Simulation summary

## S-covered Rh(100) at a coverage of 0.9 S atoms/nm², starting from the clean surface, surface area of 1.15 nm² per cell
r²SCAN+rVV10 results
remark: from a provisional projection; its electronic state is in doubt
mean S-Rh ICOHP for added S bonded to 4 Rh: -2.76 eV
mean ICOBI per S–Rh bond, added S with 4 Rh neighbours: 0.44